{"formula": "substrate-free Hf0.5Zr0.5O2 film 5 cation layers thick, cut parallel to the (101) plane of the tetragonal P42/nmc crystal", "case": "indexed on a 3.6 × 3.6 × 5.2 Å cell, Hf and Zr in alternate planes, with 6 H2O taken up on each face per 45 Å² cell", "xc": "PBEsol on r²SCAN+rVV10 geometries", "remark": "not checked against measurements; some molecules are loosely bound and turn easily; sensitive to the arrangement of H", "magnitude of the vacuum-level offset between the two faces [eV]": 0.06}
{"formula": "substrate-free ZrO2 film 8 cation layers thick, cut parallel to the (100) plane of the tetragonal P42/nmc crystal", "case": "indexed on a 3.6 × 3.6 × 5.2 Å cell, with 3 NH3 taken up on each face per 37 Å² cell", "xc": "r²SCAN on r²SCAN+rVV10 geometries", "remark": "not checked against measurements; some molecules are loosely bound and turn easily; sensitive to the arrangement of H", "magnitude of the vacuum-level offset between the two faces [eV]": 0.02}
{"formula": "free-standing (100) slab of polar orthorhombic (Pca21) HfO2 with 6 cation layers", "case": "polar axis c, with 2 HF taken up on each face per 25 Å² cell", "xc": "HSE06 on r²SCAN+rVV10 geometries", "remark": "not checked against measurements; sensitive to the arrangement of H", "magnitude of the vacuum-level offset between the two faces [eV]": 0.00, "ionization potential change ΔI compared with the bare slab (bulk valence band top to vacuum level, both faces averaged) [eV]": -0.39}